DFT results

| Crystal | Symmetry | Method | Hole effective mass (harmonic mean over directions) [m₀] |
|---|---|---|---|
| Sc₄Al₃GaO₁₂ | P1̄ | r2SCAN | 1.190 |